Computed values

With mBEEF, we obtain for Ga$_{4}$Zn$_{3}$Sr$_{2}$Si (P$\bar{4}$m2, #115) a calculated band gap of 0.00 eV.